DFT-PBEsol gives Bi$_{2}$Pd$_{5}$ in C2/m (structure optimized with r2SCAN, axes chosen so that a > c > b) a resistivity times electron mean free path (same λ for all states, from the directional mean of the conductivity) of 19.1 ×10⁻¹⁶ Ω m².

r2SCAN + SOC predicts that InCa$_{2}$ in Pnma (r2SCAN-relaxed structure, b < a < c) has a Fermi velocity averaged over the Fermi surface of 2.92 ×10⁵ m/s.

a collision-limit estimate on r2SCAN-D4//PBE0-D3(BJ) gives the gas-phase reaction NiCp(allyl) → NiCp + allyl (remark: not checked against measurements) a log10 of an upper bound on the high-pressure rate constant in s⁻¹ at 200 °C of -17.9, a log10 of an upper bound on the high-pressure rate constant in s⁻¹ at 300 °C of -11.2 and a log10 of an upper bound on the high-pressure rate constant in s⁻¹ at 400 °C of -6.6.

r2SCAN+rVV10 gives wurtzite AlN co-doped with Zn (4.17% of cation sites) and Sn (4.17% of cation sites) (single-domain, fully relaxed Al$_{44}$Zn$_{2}$Sn$_{2}$N$_{48}$ supercell, one special quasi-random structure) (remark: not checked against measurements) an e$_{33}$ of 1.49 C/m², an e$_{31}$ of -0.60 C/m², an e$_{15}$ of -0.34 C/m² and a piezoelectric modulus e$_{31}$,f of a laterally clamped film of -1.02 C/m².